First-principles data

Within DFT (r2SCAN), a Ga atom (bonded to 4 O at 1.81 to 1.92 Å) in amorphous In-Ga-Zn oxide (In:Ga:Zn = 1:3:6) (defect-free, quenched sample 5) (remark: such values missed their lab check; a learned potential made the glass) is found to have a NQCC C_Q for Ga-71 of -19.5 MHz and a quadrupolar asymmetry parameter ηQ of 0.75. Randomly distributed substitutional Al on Si sites in NiSi (Pnma) (3.1 defects per 100 lattice sites, i.e. 6% of the Si sublattice, static lattice, directionally averaged) was studied in LDA + Kubo-Greenwood on PBEsol geometries (remark: the extrapolation to zero broadening is over 20% unsure), where its residual resistivity ρ0 equals 6.6 micro-ohm cm and its concentration-normalised residual resistivity of the defects equals 2.1 μΩ cm per % of sites. Within harmonic transition-state theory on RPBE//rev-vdW-DF2, the reaction Rh(CH2CHCHCH2)(Cp)* → Rh(CH2CHCHCH2)* + (Cp)* on Rh(111) precovered with 7.6 CO per nm² (surface cell area 1.57 nm²) (remark: an adsorbate's ring lies on the surface, and has nearly left its metal; may be too fast, as any rise to the separated fragments isn't counted; the reactant is unbound in this method, so this means little) is found to have a lg(k_fwd/s⁻¹) at 200 °C of 13.0, a lg(k_fwd/s⁻¹) at 300 °C of 13.1 and a lg(k_fwd/s⁻¹) at 400 °C of 13.1. Within r²SCAN+rVV10, the reaction Si-O + HCl → Si-Cl + H-O of one molecule with one Si-O bond in BPSG with an atomic ratio B:P:Si = 3:2:14 (modeled as Si28B6P4O75) (single representative site in the absence of the molecule, bond length 1.6 Å, bond angle 138° at O, nearest neighbors 4 O for the attacked Si and 2 Si for the leaving O) (remark: the glass is a bond-switching model) is found to have a Bader effective charge of the Si being attacked of 3.26 e and a Bader effective charge of the departing O atom of -1.63 e. An O atom (bonded to 1 In and 2 Ga at 1.86 to 2.12 Å) in indium gallium oxide (amorphous, 1 In per 5 Ga) (quenched structure 7, no defects) was studied in DFT (r2SCAN) (remark: such values missed their lab check; a learned potential made the glass), where its NQCC C_Q for ¹⁷O equals 4.55 MHz and its quadrupolar asymmetry parameter ηQ equals 0.64. A Cl atom (in Cl3Hf; bonded to Hf; Cl-Hf 2.38 Å; one of 2 alike) of the adsorbed product of the step S-H* + HfCl4 → S-HfCl3* + HCl on Ge(100)(2×1) with 0.5 ML SH and 0.5 ML H paired on each dimer, with SH confined to one side of the row (θ = 0.78 nm⁻²) was studied in r²SCAN ΔSCF on r²SCAN+rVV10 geometries (remark: its lab check passed, but had no case like this; the product may have lower forms), where its Cl 2p3/2 BE (vs. E_vac of the adsorbate-free surface, one-point calibration to experiment) equals 203.58 eV. Within hybrid DFT (HSE06), Ca_Ga-Zn_Ga in monoclinic Ga2O3 (energetically preferred configuration in each charge state) (remark: not checked against measurements) is found to have a relaxation volume (charge state -1, electron reservoir at the VBM) of 16.0 Å³ and a relaxation volume in charge state -1 with the Fermi level at the conduction band minimum of 8.5 Å³. Within RPBE on rescaled r²SCAN geometries, cleavage through a sheet of Ni on Ru sites in the (0001) plane of Ru (P63/mmc) (3.95 Ni per nm² or 1 per 4 primitive cells of the plane, neutral cell, cut between atomic planes 2.13 Å apart) (remark: not checked against measurements) is found to have a rigid ΔW_sep per Ni atom (doped minus pure crystal) of -0.62 eV, an ideal cleavage strength (rigid separation, estimated at the opening where the r2SCAN stress peaks) of 32.7 GPa and a relative change in peak traction compared with the pure crystal, estimated at the r2SCAN peak opening of -6.5 %. N on O's site near the interface of amorphous Al2O3 on amorphous InGa3Zn2O8 (0.7 Å into the amorphous Al2O3 from interface 1, at a site bonded to 3 Al) was studied in hybrid DFT (HSE06) (remark: one site in one model; includes a wider rearrangement of the stack; not converged with the cell's size; an unsure charge correction; this method missed its lab check), where its E(+4/+1) − EV, with EV of amorphous Al2O3 equals 1.19 eV and its E_CBM(a-Al2O3) − ε(+4/+1) equals 4.25 eV. Si–O bond cleavage in the silicon oxynitride cluster model Si(NH2)2(OH)-OSiH3 by H3PO4 together with H3O⁺ in aqueous solution (3 additional explicit water molecules, 1 M preassociated etchant, associative pathway) was studied in ωB97M-V/C-PCM//B3LYP-D4 (remark: this method missed its lab check; in ωB97M-V/SMD it lies below a neighboring minimum, so is no barrier from that side), where its ΔG(isolated reactants → H-transfer TS4) at 25 °C equals -15.0 kJ mol⁻¹, its Gibbs free energy of TS6 relative to separated reactants (H transfer, 25 °C) equals -84.1 kJ mol⁻¹ and its relative Gibbs energy of transition state 7 (separated reactants = 0), H transfer, 25 °C equals -59.4 kJ mol⁻¹. Ge_Zr-Si_Zr in monoclinic ZrO2 (charge +1, spin 1/2, about C1 symmetry, nucleus: Si with 4 O at 1.64 to 1.68 Å, part of the defect, 2.84 Å from the atom with the most spin) was studied in DD-PBE0 on HSE06 geometries, where its site spin magnetisation (Voronoi-cell integration) equals -0.004 electrons. Cr migration by the vacancy mechanism in NiAl (Pm-3m) (on Ni's site, paired with a vacancy of Ni, rich limits set by the pure elements or spontaneous vacancies, ignoring other compounds) was studied in DFT (r2SCAN) (remark: this method missed its lab check; an upper bound; diffusion in real samples may be far faster), where its activation energy of diffusion with equilibrium vacancies, Ni-rich equals 3.85 eV and its activation energy of diffusion with equilibrium vacancies, Al-rich equals 2.79 eV. Within DFT (r2SCAN), V_Te in zinc-blende ZnTe (q = +2) (remark: a lower structure may have been missed; this charge state may not be the stable one) is found to have a zinc–vacancy separation for the 4 closest zinc atoms of 3.29 Å. Within r²SCAN with a full core hole, an O atom (neighbours Ga at 1.85 Å (which has 4 O), Ga at 1.87 Å (4 O), Zn at 2.00 Å (4 O)) in gallium zinc oxide (amorphous, 5 Ga per 1 Zn) (no defects, quench #7, broadening = 1 eV, energy calibrated to expt. ZnO peak) (remark: not checked against measurements; a learned potential made the glass) is found to have an O K-edge XANES peak height (absolute cross section, peak 1 of 2) of 1.36 Mb and an O K-edge absorption cross section at the 2nd of 2 peaks of 0.68 Mb. Within DFT (r2SCAN), an O atom (bonded to 1 Al at 1.86 Å and 2 Hf at 2.03 to 2.08 Å; 3.1 Å from the defect's centre; 2.0 Å into the monoclinic HfO2(001) from the electrode's outer plane) at Si on Ti's site (in the electrode's outer plane) in a stack of monoclinic-phase HfO2(001) capacitor with Ti3AlC(001) electrodes (remark: one small model of the interface; atoms move off their sites; the stack's own moments are left out) is found to have a Bader atomic charge QB(O) in the electronic ground state of -1.54 e and a core-hole-induced increase in on-site electron occupation for bands within about 1 eV of EF of -0.01. Si on As's site in Al4Sb3As (P-43m) (an ordered alloy) was studied in DD-RSH-CAM (remark: this method missed its lab check), where its maximum stable charge state equals 0.00 e and its q_min (lowest stable charge state) equals -1 e. An H atom (neighbours Zn at 1.62 Å (which has 3 O), In at 2.09 Å (5 O); nearest O at 2.58 and 2.62 Å) at an O vacancy holding one H (charge -1; as H on metal; the missing O was bonded to 3 In and 1 Zn; nearest metals In at 2.0 Å, In at 2.0 Å, Zn at 2.3 Å, In at 2.5 Å and In at 3.7 Å) in amorphous multicomponent oxide with In, Ga and Zn cations in a mole ratio of 5:1:3 was studied in HSE06 on r²SCAN geometries (remark: such values missed their lab check, which had only other elements; a learned potential made the glass; it may ionize in a larger cell; metals trap two of the electrons, and in HSE06 such forms are almost never as stable as charge +1), where its ²H quadrupole coupling constant C_Q equals 0.045 MHz and its quadrupolar asymmetry parameter ηQ equals 0.50. Sn on B's site beside O on N's site in free-standing monolayer h-BN was studied in r²SCAN+rVV10 (remark: such values missed their lab check), where its (0/+) donor level above the valence band equals -0.50 eV, its ε(+1/0) − E_vac equals -6.54 eV, its (−/0) acceptor level above the valence band equals 4.56 eV and its ε(0/-1) − E_vac equals -1.48 eV. Within rev-vdW-DF2 on r²SCAN+rVV10 geometries, one Kr atom in amorphous phase of MgSiO3 (at one cell's bottleneck, in a ring of 3 Mg, 6 Si and 9 O atoms, centred 1.11 Å from the nearest atom of the undisturbed glass, closest contact Kr to O 2.61 Å) (remark: not checked against measurements; a learned potential made the glass; bonds of the glass change; a lower path may be missing) is found to have a permeation barrier (highest point on the lowest-barrier path through the glass, relative to the free gas) of 4.33 eV and a diffusion barrier (highest point on the lowest-barrier path through the glass, relative to the lowest-energy site) of 3.05 eV. B_C-Cl_C in 4H-SiC (P63mc) (4H polytype, charge -1, spin 1/2, on the hexagonal site of C and the quasi-cubic site of C, about C1 symmetry, nucleus: C with 4 Si at 1.83 to 1.90 Å, 1.83 Å from the atom with the most spin) was studied in hybrid DFT (HSE06), where its smallest-magnitude principal value of the ¹³C hyperfine tensor equals 22.2 MHz, its principal ¹³C hyperfine coupling constant of intermediate magnitude equals 22.5 MHz, its largest-magnitude principal value of the ¹³C hyperfine tensor equals 29.8 MHz and its core spin-polarisation contribution to the ¹³C Fermi contact term equals -0.90 MHz. Within hybrid DFT (HSE06), a C atom (bonded to 3 Si at 1.80 to 1.85 Å; 1.6 Å from the defect's centre; 0.9 Å into the 4H-SiC from the interface at the C face (000-1) of 4H-SiC) at interstitial H (charge -1; 0.5 Å into the amorphous SiO2 from the interface at the C face (000-1) of 4H-SiC) in a stack of nitrided SiO2 on the polar faces of 4H-SiC (remark: one small model of the interface; its carriers may lie in a trap of the stack's own; the H stays a proton, with its electrons on the stack's own atoms) is found to have an IAO-derived net atomic charge q(C) in the ground state of -1.20 e. Within r²SCAN+rVV10, the reaction O-H* + SiF4 → O-SiF3* + HF (first ligand exchange) on hydroxylated α-Al2O3(0001), with 15.3 bridging OH per nm² (1.37 nm² cell) is found to have a vibrational zero-point contribution to the energy barrier from the adsorbed state of -0.06 eV, a ΔZPE (separated reactants → transition state) of -0.09 eV and a zero-point energy correction to the reaction energy (separated reactants to separated products) of -0.08 eV. Mn_5 cluster supported on a MoTe2 monolayer (minimum-energy configuration found, non-reacted with the surface) was studied in rev-vdW-DF2 (remark: the same calculation in r2SCAN+rVV10 missed its lab check; an atom lies within the surface; includes the cost of raising sunken adatoms to the surface; rests on an intact structure that is metastable against reacting with the surface; the program warned about an electronic state; a cluster changed between flat and heaped in this method; its magnetic state differs between methods; the flat form isn't level), where its energy gain per atom on clustering of isolated adatoms (positive if clustering is favorable) equals -0.99 eV and its single-atom removal energy, referenced to an isolated adatom on the surface equals -0.07 eV. Within DFT (r2SCAN), an H atom (of a hydroxyl; nearest O at 0.982 and 1.95 Å; its O has In at 2.11 Å (which has 5 O), Ga at 2.15 Å (5 O), In at 2.33 Å (6 O)) at interstitial H (charge -1; as a hydroxyl; nearest metals Ga at 2.4 Å, Ga at 2.5 Å, In at 2.6 Å, In at 2.9 Å and Ga at 3.3 Å) in amorphous multicomponent oxide with In, Ga and Zn cations in a mole ratio of 3:2:1 (remark: such values missed their lab check, which had only other elements; a learned potential made the glass; metals trap two of the electrons, and in HSE06 such forms are almost never as stable as charge +1) is found to have a ²H quadrupole coupling constant C_Q of 0.242 MHz and a quadrupolar asymmetry parameter ηQ of 0.03.